First-principles data

Q: What does r2SCAN on HSE06 geometries give for a Ga monovacancy next to a Mn dopant on a Ga site (VGa–MnGa) in gallium nitride (charge -2, spin 3/2, about Cs symmetry, nucleus: Ga with 4 N at 1.85 to 1.98 Å, 3.17 Å from the atom with the most spin, mean of 2 alike) (remark: may be spin-contaminated)?
A: The e²qQ/h for ⁶⁹Ga is -30.8 MHz and the net spin within the atom's Voronoi cell is 0.011 electrons.